First-principles data

[DFT-PBEsol] Pd2Mn3Ni2 in Fmm2 (remark: doubtful): volume = 12.3 Å³ per atom
[DFT-HSE06] Pt10GeSi4 in P-1, triclinic, point defect Ga_{Si} (site 2 of 2), 1 out of 8 (remark: doubtful: it includes the strain energy of another functional's geometry): substitution energy E_sub = 0.26 eV
[DFT-HSE06] (110) YScPd2 surface in P4/mmm, tetragonal, 9.5 Å thick layer: vacuum work function = 3.21 eV
[DFT-r2SCAN] In3Al3P4As2 in P3m1, neutral P vacancy (site 2 of 4), 36-atom cell (remark: doubtful: the moment doesn't fit the electron count, so bands are partly filled on this k-mesh): total spin moment ms of the cell = 0.875 μB, maximum local spin moment = 0.117 μB
[N12-SX] (100) GaAl4P4As surface in Imm2, orthorhombic, 7.8 Å thick layer: calculated VBM–CBM gap = 2.02 eV
[DFT-PBEsol] (101) MoCr4 surface in I4/m, tetragonal, 10.6 Å thick layer: vacuum work function = 4.20 eV
[DFT-r2SCAN] TaNbWSi6 in Fmm2, orthorhombic, neutral point defect W_{Si} (next to 1 Nb, 5 Si, 3 Ta and 1 W), 27-atom host supercell: DOS within ~0.4 eV of EF = 0.297 states/eV per atom
[DFT-PBEsol] (10-10) Mg2LaAu4Zn surface in R-3m, rhombohedral, 6.5 Å thick layer: vacuum work function = 3.59 eV
[DFT (LDA)] Ga3AlP3Sb in P3m1, trigonal, point defect Ge_{Ga} (site 2 of 6), 1 out of 18 (remark: doubtful: it includes the strain energy of another functional's geometry): substitution energy E_sub = 1.08 eV
[DFT-PBEsol] (110) VRu3Si2 surface in P4/mmm, tetragonal, 6.2 Å thick layer: DOS within ~0.2 eV of EF = 0.582 states/eV per atom, maximum local spin moment = 0.000 μB
[DFT-r2SCAN] ZrTiGeSi3 in C2221, orthorhombic, neutral point defect Vac_{Si} (10-fold site), 36-atom host supercell: average outward breathing displacement of the defect's nearest neighbours = -0.131 angstrom, displacement d_max of the most displaced host atom = 1.348 angstrom
[DFT-PBEsol] (001) Rb2K2OBr2 surface in I4/mmm, tetragonal, 8.6 Å thick layer: conduction band minimum below the vacuum level = 1.34 eV
[DFT (LDA)] Ca4Sn2N in I41/amd, tetragonal, point defect C_{N}, 1 out of 4: substitution energy E_sub = 3.99 eV
[DFT-r2SCAN] EuHBr in P4/nmm, (100) surface, 10.1 Å film: net spin moment = 2.33 μB/atom
[DFT-r2SCAN] Y2Pt5Cu5 in Pmmm, orthorhombic, neutral point defect Cu_{Y} (18-fold site), 24-site supercell, all Δμ = 0 relative to the elemental phases: formation enthalpy = 4.64 eV
[BEEF-vdW] CdSn7O8 in P4mm, tetragonal, point defect Li_{Sn} (site 1 of 7), 1 out of 14: DOS within ~0.4 eV of EF = 0.152 states/eV per atom